TM gives W₂CoNi₄Cu (P4/mmm, tetragonal) a calculated bandgap of 0.00 eV.
vdW-DF2 gives FeCo₄Pd₂Pt₃ (Pmm2, orthorhombic) (P = 15 GPa) a calculated bandgap of 0.00 eV.
r2SCAN predicts that Pt₃S₃TeSe₂ (Cm, monoclinic) (ε_biax = -1.6% in the (001) plane) has a calculated bandgap of 0.00 eV.
vdW-DF-cx predicts that HfZrCdC (Amm2, orthorhombic) has a calculated bandgap of 0.00 eV.
PBEsol gives GaAl₃P₂As₂ (Cmm2, orthorhombic) a calculated bandgap of 1.14 eV.
WC predicts that BaNa₂SiS₃Se (P1, triclinic) has a calculated bandgap of 2.64 eV.
r2SCAN+D3(BJ) predicts that RuAg2O5 (I4mm) has a calculated bandgap of 0.00 eV.
B1WC predicts that Ag₂MgGeS₄ (I4̄2m, tetragonal) has a calculated bandgap of 1.88 eV.
HSE06 gives NiAgPt (Imma, orthorhombic) (P = 4.5 GPa) a calculated bandgap of 0.00 eV.
mTASK gives Mg₆S₂SeTe₃ (P3m1, trigonal) a calculated bandgap of 4.37 eV.
DD-PBE0 gives C₁₁H₁₅CuCl₂N₂O₂ (P1, triclinic) (P = 4 GPa) a calculated bandgap of 2.15 eV.
PBEsol gives Pb₃ZrTiSnO₉ (Cm, monoclinic) (ε_biax = -1% in the (010) plane) a calculated bandgap of 2.50 eV.
r2SCAN gives NiZrO3 (R-3) (on the lattice of NiTiO3) a calculated bandgap of 2.32 eV.
r2SCAN gives TaMoW₂ (Fm3̄m, cubic) a calculated bandgap of 0.00 eV.
PBEsol+DMFT predicts that NaRuBiSbO₆ (R3, rhombohedral) (+2.4% biaxial strain parallel to (0001), zero out-of-plane strain) has a calculated bandgap of 0.78 eV.
PBEsol predicts that BaPd2Zn (Pmmn) has a calculated bandgap of 0.00 eV.
AM05 gives Hf3TiC2S2 (P-6m2) a calculated bandgap of 0.00 eV.
r2SCAN0 predicts that BeTiIrGa (F4̄3m, cubic) has a calculated bandgap of 1.90 eV.
PBEsol predicts that Rh₅Co (P3̄m1, trigonal) has a calculated bandgap of 0.00 eV.
r2SCAN gives Sc₃Ni₂Cu (P3̄m1, trigonal) (ε_biax = -1.6% in the (0001) plane) a calculated bandgap of 0.00 eV.
HSE06 predicts that BaSrY₂O₅ (P1, triclinic) has a calculated bandgap of 4.76 eV.
vdW-DF-cx gives PtCdIn (P4/nmm, tetragonal) a calculated bandgap of 0.00 eV.
mBEEF predicts that Sc2PtAgAl4 (Amm2) has a calculated bandgap of 0.00 eV.
r2SCAN+rVV10 gives CdBi2S4 (R-3m) (+1.5% uniaxial strain along [1-100]) a calculated bandgap of 1.16 eV.